Computed values

With r²SCAN, we obtain for W5Ge3 in I4/mcm a crystallographic density Dx of 15.39 g/cm³, an energy above the convex hull of competing phases of 394 meV atom⁻¹, a crystal binding energy relative to isolated atoms of 6.04 eV per atom and a N(EF) of 0.72 per eV per atom.
With r2SCAN+rVV10, we obtain for rutile SnO2 in P4_2/mnm a crystallographic density Dx of 6.95 g/cm³, an energy above the convex hull of competing phases of -548 meV atom⁻¹ and a crystal binding energy relative to isolated atoms of 5.01 eV per atom. Measurements on it find a density of 6.85 g/cm³ (rutile) and a cohesive energy of 1370 kJ/mol (tetragonal, atomization energy at 0 K).